Computed values

crystal; symmetry; system; method; remark; result
VN; P-6m2; same cell size and shape as WN; MACE-MPA-0 (machine-learned potential); without LO-TO splitting; maximum zone-center phonon frequency (no LO-TO splitting) 292 cm⁻¹
Pb8SSe3Te4; C2/m; -; optB88-vdW; -; volume 33 Å³ per atom
Pb3Si; P3m1; -; PET-OMat-S (machine-learned potential); doubtful: it relaxed to a cell whose proportions differ from the given one's by over 8%; "Hill-averaged shear modulus GH 4.19 GPa; modulus of elasticity (Hill average) 11.97 GPa; elastic tensor component C11 31.97 GPa; elastic tensor component C12 22.75 GPa; elastic tensor component C13 30.71 GPa; elastic tensor component C33 45.51 GPa"
K2NiF4-type Sr2ZrO4; -; -; HSE06@PBE; -; computed min. direct gap 5.293 eV
PbBi2Se4; -; 2D sheet, in-plane uniaxial ε = +2%, ⊥ shortest lattice translation; DFT-r2SCAN; -; conduction band minimum below the vacuum level 5.1 eV
CoNiZnSn; P4mm; -; DFT-PBEsol; -; net magnetization 0.2 μB per atom
Hf2Zr2Si3Ge; Pm; under biaxial strain of -2.4% in the (001) plane; DFT-PBEsol; -; "cell length a 5.147 angstrom; unit-cell parameter b 3.656 angstrom; unit-cell parameter c 7.571 angstrom; crystal density 8.622 g cm⁻³; mean distance to the closest neighbouring atom 2.538 angstrom; d_min(Zr–first shell) 2.630 angstrom"
Lu3ScS4; Pm-3m; -; SevenNet-0 (machine-learned potential); -; volume 19 Å³ per atom
NaLaZr2O6; I-42m; under biaxial strain of -1.5% in the (001) plane; DFT-PBE; -; "directional harmonic mean hole mass ⟨1/mh*⟩⁻¹ 1.221 m₀; strain energy 5.607 meV/atom; mean in-plane stress (negative in compression) -4.245 GPa"
Zr3NiGe3; C2/m; -; DFT-PBE; -; maximum spin magnetic moment on a single atom 0.000 μ_B
MnP-type NiSi; -; under biaxial strain of -2.4% in the (010) plane; DFT-PBEsol; doubtful; strain energy 7.308 meV/atom
GaSc4Al2N7; I4mm; under biaxial strain of +2.25% in the (110) plane; LAK; -; directional harmonic mean hole mass ⟨1/mh*⟩⁻¹ 0.403 m₀